[r2SCAN+SOC] Hf₃PtS₄Te₄ (No. 10), neutral tellurium-site vacancy (site 2 of 2), calculated in a cell of 24 atoms: density of states within about 0.4 eV of the Fermi level = 0.353 states/eV per atom
[PBEsol] ThAsS (No. 129), (101) facet, 7.2 Å thick film: work function = 4.21 eV